Ga$_5$CuTe$_8$ (space group P$\bar{4}$2m)
functional: HSE
theoretical band gap: 1.01 eV

Ca$_2$KRbAs$_2$ (space group P4mm), in the RbKCa$_2$P$_2$ lattice
functional: TASK
theoretical band gap: 3.20 eV